{"compound": "cubic yttrium oxide", "system": "nitrogen substituting for oxygen, total magnetic moment 2 μB for q = +3 and 1 μB for q = +2", "method": "HISS", "remark": "it has rearranged away from the named sites; one charge is never the lowest (negative U); such values missed their lab check", "vertical luminescence energy for conduction-band electron capture, initial defect charge +3 [eV]": 3.31, "E_opt (vertical), electron photoionization to the conduction band from charge +2 [eV]": 6.19}